Computed values

Task: estimate the MVS result for Sr2Rh2Ru (Immm).
Answer: density of electronic states g(E) within roughly 0.2 eV on either side of the Fermi level 0.610 states/eV per atom, degree of spin polarisation around E_F -13.54 % and largest on-site spin moment 1.219 μB

Q: What does r²SCAN+D3(BJ) give for C6H14Cl4CoAs2 (P21/c, no. 14)?
A: The largest on-site spin moment is 2.532 μB.

Q: What does GGA-PBEsol give for Cr3Pd7 (C2/m) (spins alternating (010) planes)?
A: The total magnetic moment per atom is 0.00 μB/atom.

Task: estimate the GGA-PBEsol result for a sheet of AgAs2BiSe6 (on the lattice of AgP2BiSe6).
Answer: average electron effective mass 0.11 m₀